Compound & System & Method & Shortest bond from adsorbate H to surface Ge [Å] & Maximum adsorption-induced Si–H bond length change [Å] & Maximum adsorption-induced Si–N bond length change [Å] & Maximum adsorption-induced C–N bond length change [Å] \\
\hline
SiH3(NiPr2) adsorbed on bare Ge(100), with buckled dimers (p(2×2)) & coverage 0.78 per nm², intact & r2SCAN+rVV10 & 1.78 & 0.080 & -0.023 & 0.010 \\